{"compound": "amorphous SiO2 with 4.1 OH per nm²", "system": "reaction RuCpEt(CO)2 → Ru(C5H5)Et(CO)* + CO (RuCpEt(CO)2 = dicarbonyl(cyclopentadienyl)(ethyl)ruthenium) at a full inhibitor layer of (dimethylamino)trimethylsilane (bound by SiMe3(NMe2) + H* → SiC3H9* + C2H7N; 2.8 per nm²), less one molecule per cell,, 1.45 nm² cell, gas at 10 Pa", "method": "transition-state theory on ωB97M-V//r2SCAN+rVV10", "remark": "not checked against measurements; one patch of a glass that a learned potential made; the slab has a lower form; with estimated vibrations", "log10 of the net rate per site in s⁻¹ at 150 °C, ignoring competing reactions": -17.8, "log10 of the net rate per site in s⁻¹ at 250 °C, ignoring competing reactions": -14.6, "log10 of the net rate per site in s⁻¹ at 350 °C, ignoring competing reactions": -12.4}